Computed values

uncovered W(110) substrate, one impact of a neutral 50 eV Ar atom, target at 0 K, bombarded at normal incidence, line of incidence 1.57 and 1.69 Å from two W atoms in the top surface plane, depth zero at the highest host atom, negative on the vacuum side by r²SCAN molecular dynamics (remark: one trajectory, not a mean) → distance from the projectile to its nearest atom (at 108.4 fs) 4.63 Å
initially bare TiN(100), after adding 8.4 Cl per nm², one impact of a neutral 50 eV Ar atom, incident along the normal, aimed at a point 0.1 Å from the highest atom, which is Cl, on a line that passes 0.10 Å from Cl 2.2 Å above the top and 0.10 Å from Ti at the top, slab at 0 K, depths below the host's highest atom, negative above it by r²SCAN molecular dynamics (remark: one trajectory, not a mean) → distance from the projectile to its nearest atom (at 0.8 fs) 3.67 Å, distance from the projectile to its nearest atom (at 5 fs) 3.02 Å, distance from the projectile to its nearest atom (at 9.2 fs) 2.38 Å, distance from the projectile to its nearest atom (at 13.5 fs) 1.76 Å, distance from the projectile to its nearest atom (at 18.7 fs) 1.33 Å, distance from the projectile to its nearest atom (at 20 fs) 1.35 Å
uncovered amorphous Al2O3 surface, one impact of a neutral 35 eV Ar atom, at normal incidence, aiming point 0.1 Å from the highest-lying atom (O), impact line 0.10 Å from top O and 1.49 Å from Al 0.5 Å deeper than the top, slab temperature 0 K, depths taken below the host's highest atom, negative above it by r²SCAN molecular dynamics (remark: one trajectory, not a mean; a learned potential made the glass) → distance from the projectile to its nearest atom (at 43.5 fs) 2.13 Å, distance from the projectile to its nearest atom (at 74.4 fs) 2.40 Å, distance from the projectile to its nearest atom (at 156.5 fs) 2.59 Å, distance from the projectile to its nearest atom (at 224.1 fs) 2.92 Å, distance from the projectile to its nearest atom (at 256.2 fs) 3.44 Å, distance from the projectile to its nearest atom (at 321.8 fs) 4.19 Å
β-phase Si3N4(0001) with F at 6.0 per nm² and NH at 6.0 per nm², one impact of a neutral 25 eV Ar atom, normal incidence, aimed 0.1 Å from the highest Si atom, on a line passing 0.93 Å from an F 1.1 Å above the top and 0.10 Å from an Si 0.1 Å below the top, slab at 0 K, depths below the host's highest atom, negative above it by r²SCAN molecular dynamics (remark: one trajectory, not a mean) → distance from the projectile to its nearest atom (at 42.8 fs) 1.98 Å, distance from the projectile to its nearest atom (at 66.8 fs) 2.28 Å, distance from the projectile to its nearest atom (at 84.8 fs) 2.81 Å, distance from the projectile to its nearest atom (at 101.3 fs) 2.83 Å, distance from the projectile to its nearest atom (at 117.8 fs) 3.28 Å, distance from the projectile to its nearest atom (at 134.3 fs) 3.62 Å
uncovered Cu(100) substrate, one impact of a neutral 25 eV Ar atom, target at 0 K, bombarded at normal incidence, line of incidence 0.95 and 1.75 Å from two Cu atoms in the top surface plane, depth zero at the highest host atom, negative on the vacuum side by r²SCAN molecular dynamics (remark: one trajectory, not a mean) → distance from the projectile to its nearest atom (at 1.2 fs) 3.98 Å, distance from the projectile to its nearest atom (at 7.1 fs) 3.36 Å, distance from the projectile to its nearest atom (at 13 fs) 2.74 Å, distance from the projectile to its nearest atom (at 19 fs) 2.14 Å, distance from the projectile to its nearest atom (at 25.3 fs) 1.62 Å, distance from the projectile to its nearest atom (at 29.9 fs) 1.50 Å
GaN(0001) with an Cl to top-Ga ratio of 3:4, one impact of a neutral 35 eV Ar atom, polar angle 0°, aim offset 0.1 Å from the middle of the largest open gap between the top atoms, incoming line 0.89 Å from Ga (0.1 Å below top) and 0.96 Å from N (0.7 Å below top), 0 K substrate, depths below the host's highest atom, negative above it by r²SCAN molecular dynamics (remark: one trajectory, not a mean) → distance from the projectile to its nearest atom (at 1 fs) 3.68 Å, distance from the projectile to its nearest atom (at 6 fs) 3.18 Å, distance from the projectile to its nearest atom (at 11 fs) 2.74 Å, distance from the projectile to its nearest atom (at 16.1 fs) 2.41 Å, distance from the projectile to its nearest atom (at 21.5 fs) 2.26 Å, distance from the projectile to its nearest atom (at 27 fs) 1.92 Å
α-quartz SiO2(0001) with 9.7 geminal silanols per nm², after 6.3 exchanges per nm² of OH for Cl, one impact of a neutral 50 eV Ar atom, incident along the normal, on a line that passes 1.52 Å from Cl 0.7 Å above the top and 1.33 Å from O 2.2 Å below the top, slab at 0 K, depths below the host's highest atom, negative above it by r²SCAN molecular dynamics (remark: one trajectory, not a mean) → distance from the projectile to its nearest atom (at 0.8 fs) 3.68 Å, distance from the projectile to its nearest atom (at 5 fs) 3.10 Å, distance from the projectile to its nearest atom (at 9.2 fs) 2.56 Å, distance from the projectile to its nearest atom (at 13.4 fs) 2.10 Å, distance from the projectile to its nearest atom (at 17.7 fs) 1.83 Å, distance from the projectile to its nearest atom (at 22.2 fs) 1.90 Å
freestanding monolayer h-BN, one impact of a neutral 5 eV Cl atom, at normal incidence onto a 0 K slab, trajectory passing 0.71 Å from B and 0.73 Å from N, both at the top, depths measured from the host's highest atom, positive downward, negative above by r²SCAN molecular dynamics (remark: one trajectory, not a mean) → distance from the projectile to its nearest atom (at 1.3 fs) 3.50 Å, distance from the projectile to its nearest atom (at 13 fs) 2.88 Å, distance from the projectile to its nearest atom (at 24.7 fs) 2.26 Å, distance from the projectile to its nearest atom (at 40.2 fs) 1.67 Å, distance from the projectile to its nearest atom (at 82.1 fs) 2.82 Å, distance from the projectile to its nearest atom (at 124 fs) 2.81 Å